compound	symmetry	system	theory	remark	result	expt.
ordered Ba<sub>0.5</sub>Sr<sub>0.5</sub>F<sub>2</sub>	P4/nmm	-	DFT (PBEsol)	doubtful	theoretical minimum direct band gap 6.787 eV	-
Si<sub>7</sub>Ge<sub>4</sub>Sn<sub>3</sub>	Cm	-	HSE06@PBE	-	theoretical minimum direct band gap 0.898 eV	-
zinc-blende BP	-	-	DFT (r2SCAN)	-	ν (Hill average) 0.119; estimated Vickers hardness (empirical correlation) 26.19 GPa; polycrystalline P-wave velocity 11.62 km/s; polycrystalline shear wave velocity 7.645 km/s; Θ<sub>D</sub> (elastic) 1098 K	Poisson's ratio 0.19, Knoop hardness 3200 kgf/mm², or 31.38 GPa (cubic, 298 K), Debye temperature 985 K
TiSnS4	Imma	-4.5% biaxial strain in the (001) plane, other dimensions held	DFT (PBE)	-	mean NN distance 2.453 Å; smallest first-neighbour distance of tin 2.523 Å; maximum distance from Sn to its first-shell neighbors 2.623 Å	-
Zr2TiVC4	Pmmm	+3% uniaxial strain along [100]	revPBE	-	density of states N(E) averaged over approximately E<sub>F</sub> ± 0.2 eV 0.324 states/eV per atom	-
HfSSe	P3m1	strained +4.5% in shear between [1-100] and [0001]	hybrid DFT (HSE06)	-	theoretical minimum direct band gap 2.398 eV	-
zinc-blende Si<sub>0.5</sub>Ge<sub>0.5</sub>	-	under biaxial strain of -0.8% in the (110) plane	PBE0@PBE	-	theoretical band gap 1.6 eV	Si0.5Ge0.5 (alloy, amorphous): optical gap 1.43 eV (film, hydrogenated a-Si,Ge:H, about 50 at.% Ge, magnetron sputtered, Tauc plot)
InGaO<sub>3</sub>	P6<sub>3</sub>/mmc	under biaxial strain of -0.8% in the (0001) plane	DFT (PBE)	-	electron band mass 0.18 m0	-
CsInS3	P21/c	-	DFT (PBEsol)	-	formation energy from the elements -0.7 eV atom⁻¹	-
ZrNb3C4	R-3m	+1.5% biaxial strain in the (0001) plane	DFT (PBE)	-	lattice parameter a 3.254 Å; lattice parameter c 31.14 Å; theoretical density 7.291 g/cm^3; mean NN distance 2.274 Å; smallest first-neighbour distance of niobium 2.264 Å; maximum distance from Nb to its first-shell neighbors 2.269 Å	-
SiSn	P63mc	-	optB88-vdW	-	frequency of the lowest Γ-point optical mode (negative values denote imaginary frequencies) 38.80 cm⁻¹	-
MoAg	Pmma	-	PET-OMAD-S (machine-learned potential)	-	frequency of the lowest Γ-point optical mode (negative values denote imaginary frequencies) -57.15 cm⁻¹	-